Calculated properties

Crystal  Space group  Functional  NLO coefficient d_powder [pm/V]  Largest nonlinear optical coefficient d with fundamental and second harmonic polarised in the same direction [pm/V]  Miller δ [pm/V]
CaAl2O4  P21  DFT (r2SCAN)  0.12  0.21  0.022